Simulation summary

We ran rev-vdW-DF2 on a bilayer of WSSe (Se-W-S from the bottom) on MoSSe (S-Mo-Se from the bottom) midway between AbA BaB and AbA CbC stacking (stacking written from the bottom layer up, anion sites capitalized, lattice mismatch fully accommodated by strain) (remark: not checked against measurements; sensitive to the choice of valence shells) and found that its relative energy with respect to AbA BaB stacking is 27.23 meV per unit cell and its van der Waals gap (distance between facing atomic planes) is 3.366 Å. When a bilayer of H-WSTe (S-W-Te from the bottom) on MoSe2 with its upper layer shifted 7/12 of the cell's long diagonal from AbA AcA stacking (sites lettered from the bottom, anions in capitals, strained to a common lattice, AbA BaB is at 1/3) is calculated with r²SCAN+rVV10 (remark: not checked against measurements), the relative energy with respect to AbA BaB stacking is 17.08 meV per unit cell, the van der Waals gap (distance between facing atomic planes) is 3.235 Å and the electrostatic potential difference (vacuum above minus vacuum below) is 1419.1 mV.